Q: What does SOGGA give for FeSeS (Pmn21)?
A: The bulk modulus B is 161 GPa.

Q: What does SevenNet-0 (machine-learned potential) give for Ba₃As₆N₈O₆ (P3̄)?
A: The bulk modulus B is 57 GPa.

Task: estimate the PET-OMAD-S (machine-learned potential) result for ordered MgSn₀.₇₅Ge₀.₂₅As₂ (P1).
Answer: bulk modulus B 49 GPa

Q: What does DFT-PBEsol give for BaPtCu₄ (P6̄m2)?
A: The bulk modulus B is 104 GPa.

Q: What does DFT-PBEsol give for ordered Mg₀.₂₅Hg₀.₇₅Te (I4̄2m)?
A: The bulk modulus B is 40 GPa.

Task: estimate the DFT (LDA) result for Zn₂As₃Br (C2/c).
Answer: bulk modulus B 58 GPa

Task: estimate the SevenNet-l3i5 (machine-learned potential) result for Ni₅Pb (Cmmm).
Answer: bulk modulus B 155 GPa

Task: estimate the DFT-PBEsol result for Pb₂CdSn₂S₅ (R3̄m).
Answer: bulk modulus B 64 GPa

Q: What does DFT-PBEsol give for LaNi₂P₂ (I4/mmm)?
A: The bulk modulus B is 138 GPa.

Q: What does SevenNet-0+D3(BJ) (machine-learned potential) give for ordered BiSbSe₀.₅Te₂.₅ (C2/m)?
A: The bulk modulus B is 39 GPa.

Task: estimate the MACE-MPA-0 (machine-learned potential) result for Sc₃MnIn₂ (P4/mmm).
Answer: bulk modulus B 52 GPa

Q: What does DFT-HSE06 give for Sc2AlIn (Fm-3m)?
A: The bulk modulus B is 76 GPa.

Q: What does DFT-PBEsol give for CuAuSn8 (C222)?
A: The bulk modulus B is 62 GPa.

Q: What does DFT-HSE06 give for Mn₂IrGe (P4/mmm)?
A: The bulk modulus B is 137 GPa.

Task: estimate the DFT-PBEsol result for Ba4SbTe2Cl (I4/mmm).
Answer: bulk modulus B 29 GPa

Task: estimate the DFT-PBEsol result for Rb₂NaHgF₆ (Fm3̄m).
Answer: bulk modulus B 38 GPa